{"compound": "wurtzite-structure AlN containing 16.7 at.% zinc and 16.7 at.% zirconium relative to total cations", "system": "(0001) film at +1% biaxial strain, one quasi-random Al32Zn8Zr8N48 cell, uniform polarization reversal through the layered hexagonal structure", "method": "DFT-LDA", "remark": "not checked against measurements", "polarisation switching barrier [meV per formula unit]": 224.1, "reaction energy of polarization switching, E_final − E_initial, without dopant rearrangement [meV per formula unit]": -8.0, "spontaneous polarization Ps (half the switched charge along c) [μC/cm2]": 112.9}